formula  symmetry  theory  calculated VBM–CBM gap [eV]
orthorhombic intermetallic LaGdNiAu  Amm2, #38  DFT-r2SCAN  0.00